Calculated properties

r2SCAN+rVV10 gives SnTe2S6 (C2/m) a m*_DOS,h of 4.6 m0, an effective density of states at the valence band edge at 300 K of 2.4e+20 per cm³ and an energy offset between the first and second valence bands of 0.02 eV.
r²SCAN gives La5Ru2Sn intermetallic (I4/mcm) a tin 5s occupation number per atom of 1.4, a centre of gravity of the occupied Sn 5s states with respect to the Fermi energy of -7.13 eV, a tin 5p occupation number per atom of 3.0 and a centre of gravity of the occupied Sn 5p states with respect to the Fermi energy of -1.71 eV.
r2SCAN+rVV10 gives RbNaTcCl6 (P-31c) an effective mass of electrons in the (001) plane of 15 m0 and a c-axis electron effective mass of 37 m0.
r2SCAN+rVV10 predicts that the potassium plutonium chloride KPuCl5 (C2/c) has an effective density of states at the valence band edge at 300 K of 9.9e+19 per cm³, an energy offset ΔE to the next same-spin valence band of 0.00 eV and an energy separation between the spin-up and spin-down valence-band maxima of 0.58 eV.